Simulation summary

1. WS₂ (2H, freestanding monolayer, 2% biaxial compression) with Mo in place of one W atom: rev-vdW-DF2 ground-state charge for electron chemical potential at midgap 0.00 e
2. γ-InSe (space group R3m), silicon replacing selenium (Si_Se), 3a site, 3-fold coordinated by In, average neighbour distance 2.65 Å, with elemental reservoirs: HSE06 (remark: not checked against measurements) energetically most favorable charge state, Fermi level halfway between VBM and CBM 0.00 e
3. single Sn adatom on a freestanding 1T-HfS₂ monolayer: dielectric-dependent range-separated hybrid r2SCAN ground-state charge for electron chemical potential at midgap 2 e, highest stable charge state 2 e, lower end of the range of stable charges -1 e
4. Se_S/V_S complex (vacancy on the opposite side of the layer) in free-standing monolayer 2H-MoS₂: HSE06 ground-state charge for electron chemical potential at midgap 0.00 e, highest stable charge state 0.00 e, lower end of the range of stable charges -1 e